Q: What does PET-MAD-S 1.6 (machine-learned potential) give for Ga2B3N5 (Cm) (remark: without LO-TO splitting)?
A: The top zone-centre optical mode is 1072 cm⁻¹.

Q: What does DFT-r2SCAN give for K2AgCoCl6 (potassium silver cobalt chloride) (P-3m1) (remark: without LO-TO splitting)?
A: The top zone-centre optical mode is 327 cm⁻¹.